{"formula": "ordered Mg0.25Hg0.75S", "sg": "P-43m", "case": "lithium incorporated on the mercury sublattice (Li_Hg)", "xc": "DFT-HSE06", "transition level (-/+) above E_v [eV]": 0.47, "transition level (-/+) below E_c [eV]": 0.90}
{"formula": "Ba2TiSnO6", "sg": "Fm-3m", "case": "titanium-on-tin antisite defect (Ti_Sn)", "xc": "r²SCAN with HSE06 band edges", "remark": "further charges may be stable", "transition level (0/2+) above E_v [eV]": 0.59, "transition level (0/2+) below E_c [eV]": 3.89, "acceptor level (-/0) above E_v [eV]": 3.71, "acceptor level (-/0) below E_c [eV]": 0.77, "double acceptor level (2-/-) above E_v [eV]": 3.90, "double acceptor level (2-/-) below E_c [eV]": 0.58}